- ordered TiRhSb₀.₅As₀.₅ (space group Pm), 121Sb nuclear gamma resonance (NGR) spectrum: r²SCAN mean isomer shift against InSb 2.65 mm/s
- GdSb2 (space group Cmce), 121Sb Mössbauer spectrum: r²SCAN+rVV10 mean isomer shift against InSb -0.44 mm/s
- Eu₃Sb₅O₁₂ (space group I4̄3m), 121Sb nuclear gamma resonance (NGR) spectrum: r²SCAN mean isomer shift against InSb -2.84 mm/s
- Sr₅Ba₂Sb₃O₂ (space group I4/mmm), 121Sb nuclear gamma resonance (NGR) spectrum: r²SCAN+rVV10 mean isomer shift against InSb 1.56 mm/s
- Pd₃Sr₂Sb₂As (space group Immm), 121Sb nuclear gamma resonance (NGR) spectrum: r²SCAN mean isomer shift against InSb 1.09 mm/s
- SnPbK₂Sb₂ (space group P3m1), 121Sb nuclear gamma resonance (NGR) spectrum: r²SCAN+rVV10 mean isomer shift against InSb -1.38 mm/s
- CeSb3S6 (space group P21/m), 121Sb Mössbauer spectrum: r²SCAN+rVV10 mean isomer shift against InSb -5.93 mm/s
- AgYSb₂ (space group P4/nmm), 121Sb nuclear gamma resonance (NGR) spectrum: r²SCAN mean isomer shift against InSb -0.07 mm/s
- AgSr₂Sb₂ (space group C2/m), 121Sb nuclear gamma resonance (NGR) spectrum: r²SCAN+rVV10 mean isomer shift against InSb 1.07 mm/s
- La8Si3Sb3 (space group C2), 121Sb Mössbauer spectrum: r²SCAN+rVV10 mean isomer shift against InSb 1.19 mm/s
- CoFe₃Sb₂P₆O₂₄ (space group R3), 121Sb nuclear gamma resonance (NGR) spectrum: r²SCAN mean isomer shift against InSb -7.46 mm/s
- SnCs₃Sb₃ (space group Cm), 121Sb nuclear gamma resonance (NGR) spectrum: r²SCAN+rVV10 mean isomer shift against InSb -0.51 mm/s
- Ni₆Ca₃Sb₅ (space group Pmmn), 121Sb nuclear gamma resonance (NGR) spectrum: r²SCAN mean isomer shift against InSb 1.56 mm/s
- YNi2Sb2 (space group P4/nmm), 121Sb Mössbauer spectrum: r²SCAN mean isomer shift against InSb 1.39 mm/s